First-principles data

| compound | space group | case | functional | remark | result |
|---|---|---|---|---|---|
| Zn₃Hg₂CdTe₆ | Cm | neutral Hg self-interstitial, 36-atom cell, from the pure elements | r²SCAN | - | defect formation energy 1.70 eV |
| Pd3Ni | I4/mmm | (100) surface, 3.8 Å film | HSE | - | workfunction 4.59 eV |
| AgLa₅S₈ | I4̄ | neutral antisite Ag on the La sublattice (site 2 of 2), 28-atom cell, from the pure elements | SevenNet-l3i5+D3(BJ) (machine-learned potential) | - | defect formation energy 6.16 eV |
| SnTi₂ | P6₃/mmc | Lu-for-Ti substitution (11-fold site), 25% Lu | WC+SOC | - | D(E) averaged from about 0.4 eV below to about 0.4 eV above E_F 1.034 states/eV per atom |
| OsSr₂H₆ | Fm3̄m | (110) slab, 10.7 Å film | r²SCAN | - | valence band maximum below the vacuum level 3.80 eV |
| TiHf2NbTe8 | P1 | Se substituting for Te (site 8 of 8), 1 in 16 | LDA | doubtful: it includes the strain energy of another functional's geometry | substitutional energy -0.74 eV |
| GaIn₂P₃ | Pmn2₁ | neutral O in an interstitial position, 24-atom cell | TM | - | calculated max. energy gap near E_F 0.970 eV; calculated highest occupied to lowest unoccupied eigenvalue gap 0.970 eV |
| δ′-SrSiO₃ | - | - | GW (G0W0@r²SCAN) | - | calculated max. energy gap near E_F 7.262 eV; calculated highest occupied to lowest unoccupied eigenvalue gap 7.262 eV |